| Compound | Symmetry | System | Method | Remark | Result |
|---|---|---|---|---|---|
| tetragonal CsRbCa₂Sb₂ | P4mm | - | DFT-HSE06 | doubtful | hole conductivity effective mass (directional harmonic mean) 2.243 m₀ |
| Y4In2O9 | Cm | - | DFT-PBEsol | - | average volume per atom 13.1 Å3/atom |
| triclinic InPS₂Se₂ | P1 | - | DFT-PBEsol | without LO-TO splitting | highest Γ-point phonon frequency 520 cm⁻¹ |
| NiAgIn4 | P4/mmm | at 3 GPa | HISS | - | average volume per atom 20.7 Å3/atom |
| TaNi | P4/mmm | - | TPSS | - | N(E) within ~0.2 eV of EF 0.963 states/eV per atom; average Fermi velocity 4.497 10⁵ m/s |
| tetragonal CaYPt₂ | P4/mmm | +1.5% uniaxial strain along [001], other dimensions held | DFT-PBEsol | without LO-TO splitting | highest Γ-point phonon frequency 228 cm⁻¹ |
| orthorhombic GaAlS₃ | Cmc2₁ | - | r²SCAN+D3(BJ) | - | average volume per atom 19.5 Å3/atom |
| orthorhombic Mg₂WO₅ | Cmcm | - | DFT (LDA) | doubtful: it includes the strain energy of another functional's geometry | enthalpy of formation -2.79 eV per atom |
| rhombohedral In₅PSb₄ | R3m | - | BEEF-vdW | - | average volume per atom 35.2 Å3/atom |
| monoclinic ScSbSe₃ | P2₁/m | +1% uniaxial strain along [100] | HSE06+D3(BJ) | - | calculated minimum direct band gap 1.281 eV; E_strained − E_unstrained 0.591 meV per atom; applied uniaxial stress (σ > 0 for tension) 0.743 GPa |
| monoclinic KLaTi₂O₆ | C2/m | -1% uniaxial strain along [010] | DFT-r2SCAN | - | unit-cell edge length a 11.42 angstrom; b 5.358 angstrom; lattice parameter c 5.916 angstrom; mass per unit volume 3.652 g/cm³; nearest-neighbor distance averaged over all atoms 1.981 angstrom; shortest Ti–neighbor distance in the first coordination shell 1.746 angstrom |
| trigonal MgAgCl₃ | P-31m | +1.2% biaxial strain in the (11-20) plane | HSEsol | - | calculated minimum direct band gap 4.511 eV |
| tetragonal AuFe₂Zn | P4/mmm | - | PET-OMat-S (machine-learned potential) | - | bulk elastic modulus 133 GPa |
| tetragonal La₂CaAl | P4/mmm | - | MACE-MPA-0 (machine-learned potential) | - | minimum optical phonon frequency ω_min at the Γ point (imaginary modes negative) 63.48 cm⁻¹ |
| BeAg2SnSe4 | I-42m | - | PET-OMat-S (machine-learned potential) | without LO-TO splitting | highest Γ-point phonon frequency 467 cm⁻¹ |
| rhombohedral CrSbF₆ | R-3 | - | PBEsol+U | - | minimum optical phonon frequency ω_min at the Γ point (imaginary modes negative) 122.6 cm⁻¹ |
| rhombohedral Mg₂Cd₃SSe₄ | R3m | +1.5% biaxial strain in the (0001) plane | PET-MAD-S 1.6 (machine-learned potential) | - | E_strained − E_unstrained 3.262 meV per atom; average in-plane normal stress (+ tensile, − compressive) 1.284 GPa |
| cubic TaPtAl | F-43m | - | EAM (force field) | - | C11 57.05 GPa; C12 98.29 GPa; C44 -52.92 GPa |
| monoclinic KAgO₂ | C2/c | +1.5% biaxial strain in the (001) plane, other dimensions held | DD-r²SCANH | - | calculated minimum direct band gap 4.333 eV |
| orthorhombic SrCaPt₂Ga₄ | Amm2 | - | DFT-HSE06 | doubtful: it includes the strain energy of another functional's geometry | enthalpy of formation -0.82 eV per atom |
| rhombohedral MgIn₂HfO₆ | R3 | - | EV93 | - | ⟨ε∞⟩ 4.065; static refractive index n(0) averaged over directions 2.016; double refraction (ne − no) -0.057 |
| PtIr | Pmmn | - | rev-vdW-DF2 | - | N(E) within ~0.2 eV of EF 1.172 states/eV per atom; average Fermi velocity 3.888 10⁵ m/s |
| orthorhombic sodium tetrachlorozincate | Cmmm | - | DFT-PBEsol | - | enthalpy of formation -1.55 eV per atom |
| orthorhombic MnPd₂PtO₆ | Cmmm | - | DFT-HSE06 | - | magnetic moment per atom 0.50 μ_B/atom |